DFT results

We ran r2SCAN on In at the Σ7 (0001) twist grain boundary in hcp Ru (one solute atom per 1.33 nm²) (remark: this method missed its lab check) and found that its ΔE_seg for the most stable segregation site, bulk Ru substitutional reference (negative = attractive) is -0.84 eV.